Calculated properties

CuInP₂S₆-type monolayer of AgScP₂S₆, undistorted form, cell fixed to the polar phase by DFT-LDA (remark: not checked against measurements; it has no polar well) -> total-energy difference E_tot − E_tot(polar) 0.0 meV per 10-atom cell